Calculated properties

RPBE gives cubic RbNiF3 (Pm-3m, no. 221) a total magnetic moment per atom of 0.0 μ_B/atom. Experiment gives RbNiF3 (6H hexagonal perovskite, P63/mmc) a saturation moment per atom of 0.152 μB (4.2 K).

PET-OMat-S (machine-learned potential) predicts that InCrBr3 (P2_1/c, no. 14) has a heat of formation of -0.8 eV/atom.

DFT (PBE) gives YScInN3 (P3m1) (remark: doubtful: it includes the strain energy of another functional's geometry) a heat of formation of -1.1 eV/atom.

SevenNet-0 (machine-learned potential) predicts that Al7N2P3As2 (Cm, no. 8) (remark: without LO-TO splitting) has a maximum zone-center phonon frequency (no LO-TO splitting) of 529 1/cm.